Simulation summary

Compound  Space group  Case  Method  Defect luminescence FWHM at room temperature [eV]  Defect electron-phonon coupling strength (Huang-Rhys S)
monoclinic Zr$_2$ON$_2$  C2/m  $\mathrm{Sb_{Zr}}$  DFT-r2SCAN  0.54  12.1